{"compound": "YScB4", "space_group": "#191", "method": "r²SCAN", "formation energy [eV/atom]": -0.75}
{"compound": "(001) Pd3AgBi surface", "space_group": "#11", "method": "r2SCAN+rVV10", "surface energy [J/m2]": 1.33}
{"compound": "Li4Cr5Ti3O16", "space_group": "#10", "method": "r2SCAN+U", "formation energy [eV/atom]": -2.66}
{"compound": "Ba3Ta2O7", "space_group": "#139", "method": "r²SCAN", "volume [Å³/atom]": 15.1}
{"compound": "CsSH", "space_group": "I4/m", "method": "r2SCAN+rVV10", "net magnetic moment [μB/atom]": 0.00}
{"compound": "wurtzite-stannite Cu2HgSiS4", "system": "temperature: 300, mass of: Hg, mass: 112.4", "method": "Boltzmann equation in r2SCAN, with Hg's mass set to 112.4", "share of the lattice thermal conductivity that is tunnelling between modes at 300 K by the Boltzmann equation in r2SCAN, with one element's mass changed [%]": 9.00, "share of the heat-carrying phonons' scattering that is by four-phonon collisions at 300 K by the Boltzmann equation in r2SCAN, with one element's mass changed [%]": 25.0, "free path beyond which half of the heat is carried at 300 K by the Boltzmann equation in r2SCAN, with one element's mass changed [nm]": 85.8, "lattice thermal conductivity along a at 300 K by the Boltzmann equation in r2SCAN, with one element's mass changed [W/(m K)]": 1.94, "lattice thermal conductivity along b at 300 K by the Boltzmann equation in r2SCAN, with one element's mass changed [W/(m K)]": 1.46, "lattice thermal conductivity along c at 300 K by the Boltzmann equation in r2SCAN, with one element's mass changed [W/(m K)]": 1.90}
{"compound": "Na2CdS2", "space_group": "P3m1", "system": "(0001) surface", "method": "r2SCAN+rVV10", "surface energy [J/m2]": 0.46}
{"compound": "hexagonal ZnTiO3", "method": "r2SCAN+U", "bulk modulus [GPa]": 194}